DFT results

cubic diamond (C), Al_C–Mg_C complex, charge +1, spin 1, about C3v symmetry, nucleus: C with 4 C at 1.51 to 1.55 Å, 1.51 Å from the atom with the most spin, mean of 6 alike
functional: DD-PBE0 on HSE06 geometries
isotropic ¹³C hyperfine coupling a: -4.72 MHz
axial ¹³C hyperfine coupling b (A∥ = a + 2b): 1.50 MHz
net spin on the atom (in its Voronoi cell): 0.013 electrons

4H-SiC, Be_Si–P_C complex, 4H polytype, charge 0, spin 1/2, on the hexagonal site of Si and the quasi-cubic site of C, about C1 symmetry, nucleus: C with 1 Be at 1.85 Å and 3 Si at 1.86 to 1.88 Å, 2.91 Å from the atom with the most spin
functional: PBEsol on HSE06 geometries
isotropic ¹³C hyperfine coupling a: 20.8 MHz
axial ¹³C hyperfine coupling b (A∥ = a + 2b): 13.1 MHz
net spin on the atom (in its Voronoi cell): 0.133 electrons